Simulation summary

cubic TaV4Mo (F-43m), neutral Vac_Mo, pure-element reservoirs, 24-atom supercell; PBEsol; formation energy E_f: 6.19 eV
trigonal TaWMo2Se8 (P3m1), neutral Li_i, supercell of 36 atoms; optB88-vdW; density of states within about 0.4 eV of the Fermi energy: 0.306 states/eV per atom
Mo2N (P63/mmc), (10-10) surface, 9.9 Å film; PBE; density of states within about 0.2 eV of the Fermi energy: 0.723 states/eV per atom
SrPt2 (Fd-3m), Ba substituting for Sr, 1 in 8; PBE; density of states within about 0.4 eV of the Fermi energy: 0.562 states/eV per atom
Ni2Ag3, (100)-oriented film, t ≈ 8 Å, outermost Ag atoms replaced with Au; PBE (remark: doubtful); density of states within about 0.2 eV of the Fermi energy: 0.925 states/eV per atom; electron spin polarization in an energy window around EF: -42.16 %
HfZrO4 (Pc), (010) surface, 5.2 Å film; PBE; ionization energy: 7.29 eV
ZrS2, neutral Zr vacancy in a sheet, 36-atom cell; LDA; geometric thickness (center to center of the outermost atoms): 3.937 angstrom; average outward relaxation of the first-neighbor shell around the defect: -0.305 angstrom; maximum change in position of a host atom: 0.780 angstrom
Ru5Pt (Pmmn), Ni substituting for Ru (next to 1 Pt and 11 Ru), 10% Ni; optB88-vdW; density of states within about 0.4 eV of the Fermi energy: 1.056 states/eV per atom
tetragonal HgZnTe2 (P-4m2), Bi_Te, Bi doping level: 5%; HSE06; largest local magnetic moment (spin contribution): 0.221 μB
face-centered cubic Pt(110) slab, t_film = 7.0 Å; PBEsol; density of states within about 0.2 eV of the Fermi energy: 1.931 states/eV per atom
γ-TaNO(001) slab, t_film = 6.4 Å; rev-vdW-DF2 (remark: doubtful: it includes the strain energy of another functional's geometry); E_surf: 1.41 J m-2
wurtzite MgTe (P63mc), Se_Te, 1 out of 18; PBEsol; unit-cell parameter a: 4.543 angstrom; lattice parameter c: 7.376 angstrom; average nearest-neighbor distance at the 4-coordinate dopant site: 2.610 angstrom; relative variation of the volume per atom: -1.340 %
monoclinic In4AlN2Sb3 (Cm), Te_Sb (next to 4 In), 1 out of 9; PBE; unit-cell parameter a: 7.193 angstrom; cell length b: 4.154 angstrom; lattice parameter c: 17.88 angstrom; average nearest-neighbor distance at the 4-coordinate dopant site: 2.893 angstrom; relative variation of the volume per atom: 0.821 %
Sn3Ge3N8 (Pm); PET-OMAD-S (machine-learned potential); formation energy: 0.05 eV atom⁻¹
rhombohedral NaBiSSe (R3m), neutral V_Bi, pure-element reservoirs, 28-atom supercell; PBEsol; formation energy E_f: 4.27 eV
orthorhombic In3AlP3As (Aem2); BLYP+D3(BJ); formation energy: -0.36 eV atom⁻¹
monoclinic Sn2Ge4Se3Te3 (Cm); r2SCAN; calculated energy band gap: 0.38 eV
hexagonal Co3Si(0001) slab (P63/mmc), t_film = 3.9 Å; LDA; electron work function: 4.92 eV
trigonal In2AlGaTe4 (P3m1); PET-OMat-S+D3(BJ) (machine-learned potential); Voigt–Reuss–Hill shear modulus: 15.04 GPa; polycrystalline Young's modulus (Hill): 37.99 GPa; highest Γ-point phonon frequency of the simulation cell: 372.2 cm^-1; energy of mixing ΔE_mix (reference states: InGaTe2 and InAlTe2, both in space group P-6m2): -5.134 meV/atom; ν_VRH: 0.263
rock-salt HfN (Fm-3m), (110) surface, 4.8 Å film; PBEsol; E_surf: 3.13 J m-2
ZnSiN2 (P3m1), (11-20) surface, 7.6 Å film; PBE (remark: doubtful: it includes the strain energy of another functional's geometry); E_surf: 0.94 J m-2
trigonal Cd2SSe(11-20) slab (P3m1), t_film = 6.4 Å; HSE06@PBE; electron affinity: 3.93 eV
cubic ZrB12(001) slab (Fm-3m), t_film = 11.1 Å; PBE; density of states within about 0.2 eV of the Fermi energy: 0.168 states/eV per atom
monoclinic LiPbOI (C2/m); PBEsol; average electron effective mass: 0.49 m_0